Crystal & System & Functional & Remark & Result \\
\hline
Ga-Zn-O in the amorphous phase (Ga:Zn at. ratio 1:5) & O atom (bonded to 3 Zn; 2.98 Å from the defect) at an O vacancy holding one H (charge -1; as H on metal; the missing O was bonded to 5 Zn; nearest metals Zn at 2.0 Å, Zn at 2.0 Å, Zn at 2.2 Å, Zn at 2.4 Å and Zn at 2.5 Å) & HSE06 on r2SCAN geometries & such values missed their lab check; a learned potential made the glass; it may ionize in a larger cell; metals trap two of the electrons, and in HSE06 such forms are almost never as stable as charge +1 & ¹⁷O C_Q 3.52 MHz \\
amorphous In-Ga-Zn oxide (In:Ga:Zn = 5:1:6) & O atom (bonded to 1 In, 1 Ga and 2 Zn; 2.89 Å from the defect) at an O vacancy holding one H (charge -1; as H on metal; the missing O was bonded to 1 In, 1 Ga and 2 Zn; nearest metals Ga at 1.5 Å, Zn at 1.9 Å, In at 2.0 Å, Zn at 2.7 Å and Zn at 2.8 Å) & r²SCAN & such values missed their lab check; a learned potential made the glass; it may ionize in a larger cell; metals trap two of the electrons, and in HSE06 such forms are almost never as stable as charge +1 & ¹⁷O C_Q 4.33 MHz; asymmetry parameter η of the electric field gradient tensor 0.69 \\
amorphous In-Ga oxide (In:Ga = 1:5) & O atom (bonded to 1 In and 2 Ga; 3.48 Å from the defect) at interstitial H (charge +1; as a hydroxyl; nearest metals Ga at 2.5 Å, Ga at 2.6 Å, In at 2.8 Å, Ga at 2.8 Å and In at 2.9 Å) & HSE06 on r2SCAN geometries & such values missed their lab check; a learned potential made the glass & ¹⁷O C_Q 5.06 MHz \\
In-Zn-O in the amorphous phase (In:Zn at. ratio 1:5) & O atom (bonded to 2 In and 2 Zn; to 2 In and 1 Zn without the defect; 3.79 Å from the defect) at an O vacancy with one H 4.0 Å away (charge -1; as H on metal; the missing O was bonded to 4 Zn; the metals nearest to the vacant site are In at 1.9 Å, Zn at 2.0 Å, Zn at 2.0 Å, Zn at 2.0 Å and In at 3.2 Å) & HSE06 on r2SCAN geometries & such values missed their lab check; a learned potential made the glass; it may ionize in a larger cell; metals trap two of the electrons, and in HSE06 such forms are almost never as stable as charge +1; the sign means little, as η is near 1 & ¹⁷O C_Q 2.76 MHz \\